{"formula": "Mo6MnTe6 (molybdenum manganese telluride)", "sg": "C2/m", "case": "neutral O in an interstitial position, cell size N_atoms = 26", "xc": "HSE12", "remark": "not the ground state", "net spin moment of the cell [μB]": 9.997, "largest spin moment on one atom [μB]": 4.586}
{"formula": "InSiTe3", "sg": "P-31m", "case": "Co-for-Te substitution, 1 out of 18", "xc": "r²SCAN+rVV10", "net spin moment of the cell [μB]": 1, "largest spin moment on one atom [μB]": 1.509}
{"formula": "Fe2ZrO5 (iron zirconium oxide)", "sg": "Cmcm", "case": "neutral Zr-on-Fe antisite, cell size N_atoms = 48", "xc": "DFT (r2SCAN)", "remark": "doubtful: the moment doesn't fit the electron count, so bands are partly filled on this k-mesh", "net spin moment of the cell [μB]": 4.316, "largest spin moment on one atom [μB]": 3.955}
{"formula": "Sr3FeN3 (strontium iron nitride)", "sg": "P6_3/m", "case": "neutral Fe vacancy defect, cell size N_atoms = 28", "xc": "HSEsol", "net spin moment of the cell [μB]": 2, "largest spin moment on one atom [μB]": 1.877}